We ran N12 on Y2ScIrGa3Ge2 [Amm2] and found that its volume is 18.1 Å³ per atom.